[DFT-PBE] ordered ZnS0.25Se0.5Te0.25 (I-42m): lattice constant a = 5.778 Å, lattice constant c = 11.52 Å, volumetric mass density = 5.000 g/cm³, mean nearest-neighbour distance = 2.440 Å, average distance from Zn to its 4 nearest neighbors = 2.503 Å
[DFT-PBEsol] WSiC2 (P6_3mc): lattice constant a = 3.088 Å, lattice constant c = 11.20 Å, volumetric mass density = 8.478 g/cm³, mean nearest-neighbour distance = 1.928 Å, average distance from W to its 4 nearest neighbors = 2.049 Å
[r²SCAN+rVV10] Ge4SSeTe2 (Pm): lattice constant a = 4.645 Å, b lattice parameter = 3.928 Å, lattice constant c = 11.15 Å, volumetric mass density = 5.360 g/cm³, mean nearest-neighbour distance = 2.594 Å, lattice parameter β (conventional cell) = 90.46 deg
[rVV10] GeGaSbTe4, sheet, two layers, parallel, Te over Sb: lattice constant a = 4.165 Å, mean nearest-neighbour distance = 2.916 Å, thickness between the outermost atoms = 25.01 Å, centre-to-centre interlayer spacing = 13.90 Å
[PBE+D3(BJ)] BiSbSTe2, sheet, two layers, turned 180°, Te over Te: lattice constant a = 4.162 Å, mean nearest-neighbour distance = 2.957 Å, thickness between the outermost atoms = 17.73 Å, centre-to-centre interlayer spacing = 10.76 Å
[PBE+D3(BJ)] Y2Te2Se, sheet: lattice constant a = 4.202 Å, mean nearest-neighbour distance = 2.962 Å, thickness between the outermost atoms = 6.936 Å
[PBE+D3(BJ)] ZnIn2S4, sheet, two layers, parallel, S over S: lattice constant a = 3.874 Å, mean nearest-neighbour distance = 2.434 Å, thickness between the outermost atoms = 22.48 Å, centre-to-centre interlayer spacing = 12.99 Å
[r²SCAN+rVV10] ScGe2SbS5, sheet: lattice constant a = 3.803 Å, mean nearest-neighbour distance = 2.625 Å, thickness between the outermost atoms = 12.40 Å
[r²SCAN+D3(BJ)] Bi2Se2Te, sheet, two layers, parallel, Se over Te: lattice constant a = 4.226 Å, mean nearest-neighbour distance = 2.940 Å, thickness between the outermost atoms = 17.22 Å, centre-to-centre interlayer spacing = 9.963 Å
[PBE+D3(BJ)] MnBi2Te4, sheet, two layers, parallel, Te over a deeper Te: lattice constant a = 4.269 Å, mean nearest-neighbour distance = 2.971 Å, thickness between the outermost atoms = 24.33 Å, centre-to-centre interlayer spacing = 13.50 Å
[DFT-PBE] CsK3Cd4Sb4 (P2/m) (remark: doubtful): lattice constant a = 8.481 Å
[PBE+D3(BJ)] BeSiCS, sheet, two layers, parallel, S over Be: lattice constant a = 3.216 Å, mean nearest-neighbour distance = 1.890 Å, thickness between the outermost atoms = 8.886 Å, centre-to-centre interlayer spacing = 5.739 Å
[DFT-PBE] BaAs2 (P6/mmm): lattice constant a = 4.637 Å, lattice constant c = 4.647 Å, volumetric mass density = 5.511 g/cm³, mean nearest-neighbour distance = 2.966 Å, average distance from As to its 3 nearest neighbors = 2.677 Å
[rev-vdW-DF2] GeSe, sheet, two layers, parallel, Ge over Se: lattice constant a = 3.638 Å, mean nearest-neighbour distance = 2.549 Å, thickness between the outermost atoms = 6.808 Å, centre-to-centre interlayer spacing = 5.364 Å
[DFT-PBEsol] TaVN2 (Imm2): lattice constant a = 2.852 Å, b lattice parameter = 5.513 Å, lattice constant c = 4.901 Å, volumetric mass density = 11.20 g/cm³, mean nearest-neighbour distance = 2.125 Å, average distance from N to its 6 nearest neighbors = 2.142 Å
[DFT-PBEsol] ordered CdSe0.5Te0.5 (P3m1): lattice constant a = 4.433 Å, lattice constant c = 7.257 Å, volumetric mass density = 5.800 g/cm³, mean nearest-neighbour distance = 2.675 Å, average distance from Cd to its 4 nearest neighbors = 2.719 Å
[rev-vdW-DF2] FeI2, sheet: lattice constant a = 3.958 Å, mean nearest-neighbour distance = 2.803 Å, thickness between the outermost atoms = 3.245 Å
[PBE+D3(BJ)] InGaSSe, sheet, two layers, parallel, S over Se: lattice constant a = 3.814 Å, mean nearest-neighbour distance = 2.507 Å, thickness between the outermost atoms = 13.73 Å, centre-to-centre interlayer spacing = 8.706 Å
[rev-vdW-DF2] MoTe2, sheet, two layers, turned 180°, Te over Te: lattice constant a = 3.539 Å, mean nearest-neighbour distance = 2.731 Å, thickness between the outermost atoms = 11.42 Å, centre-to-centre interlayer spacing = 7.798 Å
[PBE+D3(BJ)] MoS2, sheet, two layers, parallel, S over S: lattice constant a = 3.150 Å, mean nearest-neighbour distance = 2.401 Å, thickness between the outermost atoms = 9.799 Å, centre-to-centre interlayer spacing = 6.662 Å
[DFT-PBEsol] ordered Sn0.5Ge0.5P0.5As0.5 (Cm): lattice constant a = 6.994 Å, b lattice parameter = 3.745 Å, lattice constant c = 6.996 Å, volumetric mass density = 5.945 g/cm³, mean nearest-neighbour distance = 2.546 Å, lattice parameter β (conventional cell) = 115.0 deg
[PBE+D3(BJ)] Zn2PI, sheet: lattice constant a = 4.040 Å, mean nearest-neighbour distance = 2.407 Å, thickness between the outermost atoms = 3.813 Å
[DFT-PBE] CeLaTa2S2 (P4mm): lattice constant a = 3.895 Å, lattice constant c = 9.519 Å, volumetric mass density = 8.108 g/cm³, mean nearest-neighbour distance = 2.764 Å, average distance from S to its 5 nearest neighbors = 2.806 Å
[DFT-PBEsol] Fe2PdNi (P4/mmm): lattice constant a = 3.619 Å, lattice constant c = 3.676 Å, volumetric mass density = 9.547 g/cm³, mean nearest-neighbour distance = 2.559 Å, average distance from Pd to its 12 nearest neighbors = 2.572 Å